BaSnSi₂O₆ (space group Cmcm)
functional: r²SCAN
electron–LO-phonon coupling constant α_e: 2.93
stabilisation energy of the electron polaron: 166 meV
m*_pol (electron): 1.5 m_0
hole Fröhlich coupling constant: 8.78
effective LO phonon energy ħω_LO: 55 meV

IrTaO₄ (space group I4₁md), T = 600 K
functional: r²SCAN
phonon thermal conductivity: 6.5 W/(m·K)
lattice contribution to thermal conductivity in the isotopically pure limit: 6.5 W/(m·K)
lattice thermal conductivity including grain-boundary scattering (100 nm grains): 4.5 W/(m·K)
lattice contribution to the thermal diffusivity: 2.0 mm²/s
volumetric heat capacity at constant volume: 3.33 MJ/(m³ K)
anharmonic phonon line width in % of frequency (heat-capacity-weighted average): 2.8

pyrochlore Pr₂Zr₂O₇
functional: r²SCAN
NN Zr–O separation: 2.10 angstrom
NN Pr–O separation: 2.33 angstrom

AgMgAsO₄ (space group I4̄)
functional: r²SCAN
mean on-site interatomic force constant (IFC) for Ag: 48 N/m
mean on-site interatomic force constant (IFC) for Mg: 206 N/m
mean on-site interatomic force constant (IFC) for As: 801 N/m
mean on-site interatomic force constant (IFC) for O: 270 N/m

Zr(HPO₃)₂ (space group P3̄), CB electrons
functional: HSE06 + spin-orbit coupling
thermopower at 900 K for a doping level of 1e+18 cm⁻³: -745 uV/K
thermopower at 900 K for a doping level of 1e+19 cm⁻³: -548 uV/K
thermopower at 900 K for a doping level of 1e+20 cm⁻³: -354 uV/K
thermopower at 900 K for a doping level of 1e+21 cm⁻³: -190 uV/K

Mg₄SnSi (space group R3̄m)
functional: r²SCAN
root-mean-square displacement of Mg along one axis at 298 K: 0.107 angstrom
root-mean-square displacement of Sn along one axis at 298 K: 0.093 angstrom
root-mean-square displacement of Si along one axis at 298 K: 0.092 angstrom

BiHgN (space group P-1)
functional: r2SCAN+rVV10
remark: has imaginary modes
min. phonon freq. (imag. as negative): -37 cm^-1
upper limit of the phonon spectrum: 2378 cm^-1

Ca₆SnO₈ (space group Fm3̄m)
functional: r²SCAN
electronic dielectric constant: 3.35
ionic dielectric constant: 7.74
refractive index: 1.83
linear birefringence: 0.000
optical reflectivity at photon energies below E_g: 0.086
α_el: 22.6 Å³ per formula unit

Sc₂MgIr₄Ga (space group P4/mmm)
functional: PBEsol + spin-orbit coupling
ħω_max: 45 meV

Tm₂O₂(CN₂) (space group P3̄m1), CB electrons
functional: r2SCAN + spin-orbit coupling
peak relaxation-time-normalized power factor at room temperature: 3.7 ×10¹⁰ W/(m K² s)
peak relaxation-time-normalized power factor at 600 K: 12 ×10¹⁰ W/(m K² s)
peak relaxation-time-normalized power factor at 900 K: 24 ×10¹⁰ W/(m K² s)

Pt₆Si₅ (space group P2₁/m)
functional: GGA-PBEsol
phonon energy ħω below which 50% of the resistivity ρ(77 K) arises: 6.8 meV

K4BeAs2 (space group R-3m)
functional: HSE06 + spin-orbit coupling
a-axis electrical conductivity per relaxation time σ/τ of the undoped material at 900 K: 0.00098 ×10¹⁸ per Ω m s
intrinsic c-axis conductivity normalised by the relaxation time τ at 900 K: 0.00084 ×10¹⁸ per Ω m s